Computed values

Q: What does SCAN give for Cs2AlGaS4 in C2 (remark: doubtful: it includes the strain energy of another functional's geometry)?
A: The energy of mixing from CsGaS2 and CsAlS2 in the C2/c structure is 2.155 meV/atom.

Task: estimate the r²SCAN result for P incorporated on the C sublattice in Al2CS in R3m, rhombohedral (under -2% of biaxial strain in the (0001) plane (on the ordered crystal's own axes), 1 in 7) (remark: doubtful: it includes the strain energy of another functional's geometry).
Answer: substitution energy 0.0 eV

Task: estimate the LDA result for a nanosheet of SeTeW in P63mc, hexagonal (2 layers) (remark: doubtful).
Answer: ionization potential 5.5 eV

Q: What does PBEsol give for the (11-20) facet of OSSr2 in R-3m, rhombohedral (7.9 Å film) (remark: doubtful: it includes the strain energy of another functional's geometry)?
A: The surface energy is 0.7 J/m².